Simulation summary

1. Ba$_4$Hf$_3$O$_{10}$ (space group I4/mmm, no. 139): PBEsol (remark: doubtful) hole mass (harmonic mean over directions) 1.411 m_e
2. HKP (space group P1, no. 1), uniaxial [100] strain of +3%, laterally clamped: r2SCAN (remark: doubtful: this method may have relaxed the cell to another structure than the given one) theoretical band gap 2.23 eV